With r²SCAN, we obtain for orthorhombic Ba2SrSnTe4 (barium strontium tin telluride) [No. 38] an enthalpy of formation of -1.59 eV atom⁻¹.

Calculations on triclinic Fe3In2Si3 (iron indium silicide) [No. 2] with r²SCAN yield an enthalpy of formation of 0.10 eV atom⁻¹.

With PET-OMat-S (machine-learned potential), we obtain for Pt7Ag6 [R-3m] an enthalpy of formation of 0.01 eV atom⁻¹.

With HSE, we obtain for cubic CaCu3Ge4O12 [No. 204] an enthalpy of formation of -1.55 eV atom⁻¹.

Calculations on monoclinic Be4SiC3N8 [No. 5] with PET-OMAD-S+D3(BJ) (machine-learned potential) yield an enthalpy of formation of -0.76 eV atom⁻¹.

Calculations on MgSiO3 post-perovskite [No. 63] with MACE-MPA-0 (machine-learned potential) yield an enthalpy of formation of -2.70 eV atom⁻¹. When MgSiO3 (Pbca) is measured, the formation enthalpy is -1546 kJ/mol, or -3.2037 eV/atom (298 K).

With DFT-LDA, we obtain for orthorhombic MgCdZnTe3 (magnesium cadmium zinc telluride) [No. 44] (remark: doubtful: it includes the strain energy of another functional's geometry) an enthalpy of formation of -0.50 eV atom⁻¹.

With rev-vdW-DF2, we obtain for LaLu3O4Bi4S8 [I4mm] an enthalpy of formation of -1.85 eV atom⁻¹.

Calculations on orthorhombic Sc3Ni3LiZn2Al3 [No. 44] with r²SCAN yield an enthalpy of formation of -0.50 eV atom⁻¹.

With vdW-DF-C09, we obtain for orthorhombic In6TaVO8 (indium tantalum vanadium oxide) [No. 25] an enthalpy of formation of -1.71 eV atom⁻¹.

Calculations on TaIrRh [P63/mmc] with GGA-PBEsol yield an enthalpy of formation of -0.54 eV atom⁻¹.

With HSE, we obtain for orthorhombic UFeSi (uranium iron silicide) [No. 62] (remark: doubtful: it includes the strain energy of another functional's geometry) an enthalpy of formation of -0.02 eV atom⁻¹.

Calculations on monoclinic ScHfAu4 intermetallic [No. 12] with HSE (remark: doubtful: it includes the strain energy of another functional's geometry) yield an enthalpy of formation of -0.76 eV atom⁻¹.

With GGA-PBEsol, we obtain for monoclinic RuInO4 (ruthenium indium oxide) [No. 13] (remark: not the ground state; doubtful) an enthalpy of formation of -1.17 eV atom⁻¹.

Calculations on hexagonal Mg3Y3PdCuGa [No. 174] with HSE yield an enthalpy of formation of -0.53 eV atom⁻¹.

Calculations on K4NaLiB2P4 [Cm] with AM05 yield an enthalpy of formation of -0.35 eV atom⁻¹.

Calculations on rhombohedral Sr3Ta2O8 (strontium tantalum oxide) [No. 166] with AM05 yield an enthalpy of formation of -3.13 eV atom⁻¹.

With TM, we obtain for SrPdP [P63/mmc] (remark: doubtful: it includes the strain energy of another functional's geometry) an enthalpy of formation of -0.95 eV atom⁻¹.

Calculations on MgCd3O4 [Cmmm] with TPSS (remark: doubtful: it includes the strain energy of another functional's geometry) yield an enthalpy of formation of -1.45 eV atom⁻¹.

With r²SCAN+D3(BJ), we obtain for a two-dimensional crystal of monoclinic ordered WS0.5Te1.5 [No. 6] (1-layer slab) an enthalpy of formation of -0.21 eV atom⁻¹.

With HSE, we obtain for monoclinic B8P2As2BiSb3 [No. 6] an enthalpy of formation of 0.21 eV atom⁻¹.

With HSE, we obtain for La2Ni2Ag [P4/mbm] (remark: doubtful: it includes the strain energy of another functional's geometry) an enthalpy of formation of -0.31 eV atom⁻¹.

With HSE06+D3(BJ), we obtain for a two-dimensional crystal of monoclinic CrTe2I [No. 12] (1-layer slab) (remark: doubtful: it includes the strain energy of another functional's geometry) an enthalpy of formation of -0.42 eV atom⁻¹.

Calculations on TaNbO5 [Cm] with HSE yield an enthalpy of formation of -2.80 eV atom⁻¹.